When the reaction aniline → NHPh* + H* (dissociative adsorption) on Mo(110) surface, no adsorbates or surface termination groups (1.12 nm² surface cell) is calculated with r2SCAN+rVV10, the Bader charge of the reacting Mo atom at the transition state is 0.26 e, the Bader charge of the reacting N atom at the transition state is -1.16 e and the Bader charge of the reacting H atom at the transition state is -0.01 e.